{"compound": "hydrogen-passivated germanium (110) surface outside the reaction site", "system": "reaction SnH4(g) → SnH3* + H* (dissociative adsorption) at two bonded surface atoms (bare Ge and bare Ge), surface supercell of 1.36 nm²", "method": "HSE06-D3(BJ)//r2SCAN+rVV10 with a CCSD(T) cluster correction", "remark": "r2SCAN+rVV10 missed its lab check on barriers", "transition-state energy relative to the adsorbed state [eV]": 0.40, "energy of the transition state above the separated reactants [eV]": -0.12, "activation energy of the reverse reaction [eV]": 2.04, "energetic span of the reaction path (largest rise from any state to a later one) [eV]": 0.40}
{"compound": "CH3CCHC adsorbed on Ru(10-11)", "method": "rev-vdW-DF2", "minimum adsorbate–surface C–Ru distance [angstrom]": 2.07, "longest C-C bond length in the adsorbate [angstrom]": 1.51, "length of the longest C-H bond within the adsorbed species [angstrom]": 1.12}
{"compound": "an O vacancy near the interface of amorphous HfO2 on amorphous In2O3", "system": "2.0 Å into the amorphous HfO2 from interface 1, total charge 0, reaction: the O vacancy + H2 → 2 H on its cations", "method": "r²SCAN", "remark": "one path at one site in one model; the H2 is bound to the site; a lower spin state wasn't relaxed; only H's modes are counted; not checked against measurements", "ZPE correction to the forward barrier (H) [eV]": -0.105, "zero-point correction to the forward migration or reaction barrier for ²H [eV]": -0.074, "ZPE(transition state) − ZPE(final state) for hydrogen [eV]": -0.055, "ZPE correction to the reverse activation energy (D) [eV]": -0.039, "ZPE(final state) − ZPE(initial state), H isotope [eV]": -0.050, "zero-point energy correction to the reaction energy, with deuterium [eV]": -0.035}
{"compound": "a-InGaZnO4 model prepared by cooling at 270 K/ps", "system": "O atom (neighbours Ga at 1.84 Å (which has 4 O), In at 2.15 Å (6 O), In at 2.18 Å (4 O); 3.61 Å from the defect) at an O vacancy holding one H (charge -1; as H on metal; the missing O was bonded to 2 In and 1 Ga; nearest metals In at 1.8 Å, Ga at 2.1 Å, In at 2.4 Å, In at 3.5 Å and Ga at 3.5 Å)", "method": "LAK on r2SCAN geometries", "remark": "such values missed their lab check; a learned potential made the glass; it may ionize in a larger cell; metals trap two of the electrons, and in HSE06 such forms are almost never as stable as charge +1", "¹⁷O NMR quadrupolar coupling parameter C_Q [MHz]": 5.58, "quadrupolar asymmetry parameter η_Q": 0.27}
{"compound": "process e⁻ + InCl2(NiPr2) → InCl2⁻ + NiPr2 (DEA, gas phase)", "method": "ωB97M-V//ωB97X-D3(BJ)", "remark": "not checked against measurements", "minimum energy thermochemically required for the reaction at 0 K [eV]": -0.85}
{"compound": "gaseous Hf(NEtMe)", "system": "name: (ethylmethylamido)hafnium", "method": "binary-encounter-Bethe (BEB) theory on Hartree-Fock orbitals with an ωB97M-V threshold", "remark": "not checked against measurements; Hartree-Fock's electronic state may differ from DFT's", "Maxwellian electron-impact ionization rate coefficient at T_e = 2 eV [m³/s]": 3e-15, "Maxwellian electron-impact ionization rate coefficient at T_e = 3 eV [m³/s]": 1.2e-14, "Maxwellian electron-impact ionization rate coefficient at T_e = 5 eV [m³/s]": 4.5e-14, "Maxwellian electron-impact ionization rate coefficient at T_e = 10 eV [m³/s]": 1.6e-13}
{"compound": "Si-doped tetragonal ZrO2 (P42/nmc) with 3.12% of the cation sites substituted", "system": "no applied stress, one SQS realization with cell contents Zr31SiO64", "method": "r2SCAN+rVV10", "remark": "this method missed its lab check", "mean static dielectric constant at fixed strain": 41.7, "lowest eigenvalue of the clamped static dielectric tensor": 19.9, "intermediate principal component of the static permittivity tensor (clamped)": 52.4, "largest eigenvalue of the static dielectric tensor at fixed strain": 52.9}
{"compound": "amorphous In-Ga-Zn oxide (In:Ga:Zn = 4:2:3)", "system": "O atom (bonded to 2 In, 1 Ga and 1 Zn at 1.98 to 2.21 Å), defect-free, quenched sample 4", "method": "HSE06 on r2SCAN geometries", "remark": "such values missed their lab check; a learned potential made the glass", "¹⁷O NMR quadrupolar coupling parameter C_Q [MHz]": 1.85}
{"compound": "bare (110) face of RuAl", "system": "surface Ru atom (bonded to 6 Al and 4 Ru, and to Cl of the adsorbate; 0.1 Å above the adsorbate-free surface's top heavy atom; one of 3 alike) beside reacted TaCl5 (split into Cl4Ta (on Al and Ru) and Cl (on Al and Ru)), coverage 1.00 × 10¹⁴ cm⁻²", "method": "PBEsol ΔSCF on r2SCAN+rVV10 geometries", "remark": "its lab check passed, but had no case like this; other products may be lower", "ΔE_B(Ru 3d5/2) relative to the substrate line [eV]": 0.03}
{"compound": "clean Si(100)-p(2×2) buckled-dimer surface after addition of 1.7 F atoms per nm²", "system": "recoil ejection of SiF from the surface, single 8.285 eV recoil event, entire SiF fragment knocked perpendicularly away from the surface, initially held by 3 Si–Si bonds with its Si atom 1.51 Å lower than the highest atom, lateral cell area 1.18 nm², 0 K", "method": "r2SCAN molecular dynamics", "attractive force drawing SiF back to the surface after 9.08 fs [eV/Å]": 3.40, "attractive force drawing SiF back to the surface after 19.01 fs [eV/Å]": 4.43, "attractive force drawing SiF back to the surface after 30.87 fs [eV/Å]": 2.17, "attractive force drawing SiF back to the surface after 45.36 fs [eV/Å]": 1.25, "attractive force drawing SiF back to the surface after 61.03 fs [eV/Å]": 1.16, "attractive force drawing SiF back to the surface after 80.77 fs [eV/Å]": 0.81}
{"compound": "CHC-covered Al-terminated θ-CuAl2(001)", "system": "A = 1.46 nm²", "method": "r2SCAN+rVV10//rev-vdW-DF2", "remark": "not checked against measurements", "mean reaction energy per adsorbate for forming the adlayer from CH4(g) and H2(g), at 0.7 nm⁻² [eV]": 3.79}
{"compound": "fluorine-doped silicate glass (SiOF) with 7 at% F (Si36F8O68 supercell)", "system": "reaction Si-F + NH3 → Si-NH2 + HF of one molecule with one Si-F bond, at one 1.58 Å bond picked for a low product, with the attacked Si bonded to 1 F and 3 O, and the leaving F to 1 Si, at the transition state", "method": "r2SCAN+rVV10", "remark": "the glass is a bond-switching model", "atoms-in-molecules (AIM) charge on the Si undergoing attack [e]": 3.23, "net Bader charge on the departing F [e]": -0.82, "Bader charge q of the N from the incoming molecule [e]": -1.54, "AIM charge on the hydrogen atom being transferred [e]": 0.60}
{"compound": "Si2H6 + Cl → SiH3SiH2 + HCl reaction with all species adsorbed on Co/Si-terminated CoSi(100)", "method": "harmonic transition-state theory on r2SCAN+rVV10//rev-vdW-DF2", "remark": "the same calculation in rev-vdW-DF2 missed its lab check on barriers; the slab's lower magnetic state isn't used", "log10 of the forward rate constant in site⁻¹ s⁻¹ at 200 °C and unit coverages": 4.1, "log10 of the forward rate constant in site⁻¹ s⁻¹ at 300 °C and unit coverages": 5.6, "log10 of the forward rate constant in site⁻¹ s⁻¹ at 400 °C and unit coverages": 6.7, "log10 of the site-normalized backward rate constant in s⁻¹ at unit coverages, 300 °C": 9.3}
{"compound": "aqueous [MoF4(H2O)2] complex", "system": "octahedral structure, 2S + 1 = 3", "method": "ωB97M-V/SMD//B3LYP-D4 with no outer waters", "remark": "a structure keeps a stray imaginary mode", "IAO partial charge of Mo [e]": 1.90, "average IAO charge per F ligand [e]": -0.58, "mean IAO fragment charge per aquo ligand [e]": 0.22, "highest IAO charge on any H atom [e]": 0.451, "Mo spin population": 1.80}
{"compound": "Rh4Pb5", "space_group": "Fmmm", "system": "r²SCAN geometry, a < b < c setting", "method": "r2SCAN + Boltzmann transport with a constant mean free path", "remark": "this method missed its lab check", "apparent carrier concentration from the magnitude of the mean Hall coefficient at 295 K [×10²² cm⁻³]": 1.83, "Hall mobility at 295 K divided by the mean free path in nm [cm2/V·s]": 1.28}
{"compound": "centrosymmetric orthorhombic (Pbcn) Hf0.5Zr0.5O2 with Ti dopants on 6.25% of the metal sites", "system": "no applied stress, one SQS realization with cell contents Hf15Zr15Ti2O64", "method": "PBEsol", "remark": "not checked against measurements", "short lattice constant of the pseudocubic cell [angstrom]": 4.924, "intermediate pseudocubic lattice parameter [angstrom]": 5.175, "largest pseudocubic lattice parameter [angstrom]": 5.674}
{"compound": "gas-phase ligand exchange Ir(acac)(CO)2 + Al(CH3)2Cl → IrCl(CO)2 + Al(acac)(CH3)2", "system": "acac: acetylacetonate", "method": "ωB97X-D3(BJ)", "entropy change of the reaction at 298 K and 1 bar [J/(mol K)]": 14.2, "zero-point energy correction to the reaction enthalpy [kJ/mol]": -1.3}
{"compound": "gas-phase dissociative attachment (e + Bi(SiH3)3 → SiH3⁻ + Bi(SiH3)2)", "method": "PBE0-D3(BJ)//ωB97X-D3(BJ)", "remark": "not checked against measurements", "minimum energy thermochemically required for the reaction at 0 K [eV]": 0.98}
{"compound": "In-Zn-O in the amorphous phase (In:Zn at. ratio 5:1)", "system": "In atom (bonded to 5 O; 3.12 Å from the defect) at interstitial H (charge -1; as H on metal; nearest metals In at 2.0 Å, In at 2.0 Å, In at 2.7 Å, In at 3.1 Å and In at 3.2 Å)", "method": "LAK on r2SCAN geometries", "remark": "such values missed their lab check, which had only other elements; a learned potential made the glass; usually not the lowest form at this charge; includes a lasting rearrangement of the glass", "¹¹⁵In NQCC (C_Q) [MHz]": 170}
{"compound": "aqueous conversion of [Co(C6H4NO2)(H2O)4]⁺ (octahedral, quartet, ligand bound by 1 carboxyl O and 1 ring N) to [Co(C6H4NO2)(H2O)3]⁺ (trigonal bipyramidal, quartet, ligand bound by 1 carboxyl O and 1 ring N)", "system": "balanced by liquid water; ligand, in any protonation state: picolinate", "method": "PBE0-D3(BJ)/SMD//B3LYP-D4 with no outer waters", "remark": "not checked against measurements", "standard Gibbs free energy change at 25 °C [kJ/mol]": 14.1}
{"compound": "monoclinic HfO2", "system": "Zr–vacancy complex (Zr_Hf–V_O), O site type: 4 × Hf at mean 2.20 Å, spin polarization 1 μB at q = +1 and 0 μB at q = 0, metastable minimum used for q = +1", "method": "r²SCAN", "remark": "such values missed their lab check", "Franck–Condon relaxation energy in charge state +1 after a vertical transition from charge state 0 [eV]": 0.91, "Huang–Rhys factor in charge state +1, starting from the geometry of charge state 0": 27, "effective phonon energy ħΩ in charge state +1, along the +1/0 configuration coordinate [meV]": 27, "Franck–Condon relaxation energy in charge state 0 after a vertical transition from charge state +1 [eV]": 0.91, "Huang–Rhys factor in charge state 0, starting from the geometry of charge state +1": 26, "effective phonon energy ħΩ in charge state 0, along the +1/0 configuration coordinate [meV]": 27}
{"compound": "β-Si3N4(0001) with 6.0 OH and 6.0 NH per nm²", "system": "etch step (*N)2(*NH)Si(OH) + H2O(g) → (*N)2Si(OH)2···*NH2 (H2O adding across the Si-N back bond (to *NH), with a neighbouring group of the surface as the proton's relay), 1.50 nm² cell", "method": "HSE06-D3(BJ)//r2SCAN+rVV10", "remark": "not checked against measurements; the surface is metastable, as it has a lower form", "initial-state adsorption energy E_ad (negative for binding) [eV]": -0.58, "E(product) − E(separated reactants) [eV]": 1.02}
{"compound": "bilayer In2S3 in the α-In2Se3 structure with oppositely polarized layers (tetrahedral sides inward, AcBbA BcCaB stacking)", "system": "site letters run upward through the stack, cations lowercase and anions uppercase", "method": "rev-vdW-DF2", "remark": "not checked against measurements; a layer's own planes slip at some shifts, so it may keep its form only by symmetry", "ΔV (top vacuum − bottom vacuum) [mV]": 10.7, "interlayer C-mode frequency (rigid-layer approximation) [cm⁻¹]": 14.4, "LB mode frequency (rigid-layer approximation) [cm⁻¹]": 24.8, "atom-averaged electrostatic potential of the upper layer minus that of the lower layer [mV]": 10.0}
{"compound": "the Al vacancy on Al-terminated D022 Al3Hf(101)", "system": "ideal cut, lowest-energy termination", "method": "PBEsol + transition-state theory with r2SCAN vibrations", "remark": "the same calculation in r2SCAN missed its lab check on pure metals' adatoms", "log10 of the defect diffusion coefficient along [010] in cm²/s at 300 °C": -6.3, "log10 of the surface diffusion coefficient for mass transport times layer thickness, δD_s in cm³/s, at 100 °C along [010] for the stoichiometric crystal": -19.9, "log10 of the surface diffusion coefficient for mass transport times layer thickness, δD_s in cm³/s, at 300 °C along [010] for the stoichiometric crystal": -16.3, "log10 of the surface diffusion coefficient for mass transport times layer thickness, δD_s in cm³/s, at 400 °C along [010] for the stoichiometric crystal": -15.3}